Computed values

1. monoclinic HfO2, substitutional bromine on the oxygen site (BrO), O site in a shell of 3 Hf, mean radius 2.08 Å, charge states +3 and +2 with net moments of 0 μB and 1 μB respectively: DD-r2SCAN (remark: it has rearranged away from the named sites; a lower electronic state was found; one charge is never the lowest (negative U); the host also self-traps holes; such values missed their lab check) E_opt (vertical), hole photoionization to the valence band from charge +3 4.54 eV